Formula	Symmetry	Case	Functional	Result
rhombohedral ordered Na0.5Li0.5TaO3	R3	2 + 2 superlattice	HSE06	formation energy -2.7 eV per atom
cubic barium iron ruthenium oxide Ba2FeRuO6	Fm-3m	-	HSE06	crystal density 6.839 g/cm³; a 8.002 Å; average distance from Ba to its 12 nearest neighbors 2.829 Å
orthorhombic ordered HfI2.5Br0.5	Amm2	-	rev-vdW-DF2	mean atomic volume 36 Å^3/atom
monoclinic strontium magnesium oxide SrMgO4	C2	-	PBEsol	hole eff. mass (directional harmonic avg.) 1.776 m_e
orthorhombic intermetallic VPdAu	Pmmm	1 + 1 superlattice	SevenNet-l3i5 (machine-learned potential)	mean atomic volume 16 Å^3/atom
hexagonal ordered Hf0.5Zr0.5C	P63/mmc	-	vdW-DF	density of states N(E) averaged over approximately EF ± 0.4 eV 0.180 states/eV per atom
ZnGa2S4	P-42m	-	r2SCAN	formation energy -0.9 eV per atom
rhombohedral magnesium germanium phosphide	R3m	-	PBEsol	formation energy -0.1 eV per atom